Computed values

We ran DFT-r2SCAN on tetragonal ScCu2Ge2 (I4/mmm) and found that its K0 is 115 GPa.